{"formula": "ilmenite-type sodium bismuthate(V)", "case": "hole transport", "xc": "HSE06 with spin–orbit coupling", "remark": "The holes are so heavy that they may hop rather than move in bands, which the calculation assumes", "Seebeck coefficient at 600 K (doping 1e+18 per cm³) [μV/K]": 896, "Seebeck coefficient at 600 K (doping 1e+19 per cm³) [μV/K]": 697, "Seebeck coefficient at 600 K (doping 1e+20 per cm³) [μV/K]": 499, "Seebeck coefficient at 600 K (doping 1e+21 per cm³) [μV/K]": 301}
{"formula": "La4InSi", "sg": "P21/m, #11", "xc": "r2SCAN", "field gradient Vzz (In) [×10²¹ V/m²]": 1.57, "field gradient's asymmetry (In)": 0.37, "quadrupole coupling size (In) [MHz]": 29.3, "highest NQR line (In) [MHz]": 4.84, "field gradient's asymmetry (Si)": 0.46}
{"formula": "IrPt4Zn5", "sg": "P4/mmm, #123", "case": "Mössbauer signal from 193Ir nuclei", "xc": "r2SCAN", "quadrupole splitting (Ir) [mm/s]": 1.81, "field gradient Vzz (Ir) [×10²¹ V/m²]": 11.7, "field gradient's asymmetry (Ir)": 0.00}
{"formula": "RbCuI2Br6", "sg": "P-1, #2", "xc": "r²SCAN+rVV10 shifted to the HSE06 gap", "direct absorption at 589 nm [per μm]": 15}
{"formula": "BaAg2SiSeS3", "sg": "P1", "xc": "r2SCAN", "rms displacement along one axis at 0 K (Ag) [Å]": 0.056, "rms displacement along one axis at 0 K (Ba) [Å]": 0.043, "rms displacement along one axis at 0 K (Si) [Å]": 0.049, "rms displacement along one axis at 0 K (Se) [Å]": 0.045, "rms displacement along one axis at 0 K (S) [Å]": 0.055}
{"formula": "CaHfTiIr2", "sg": "I-4m2, #119", "xc": "r2SCAN", "field gradient Vzz (Ir) [×10²¹ V/m²]": -29.1, "field gradient's asymmetry (Ir)": 0.10, "quadrupole coupling size (Ir) [MHz]": 574, "highest NQR line (Ir) [MHz]": 287}
{"formula": "Ba3Te2S", "sg": "P-3m1, #164", "xc": "HSE06 with spin–orbit coupling", "undoped carriers of each sign (900 K) [per cm³]": 2.4e+14}
{"formula": "Sc3CoPd2", "sg": "P4/mmm, #123", "xc": "r²SCAN with spin–orbit coupling", "magnetic anisotropy constant [MJ/m³]": 0.028, "magnetic anisotropy energy [meV per magnetic atom]": 0.018}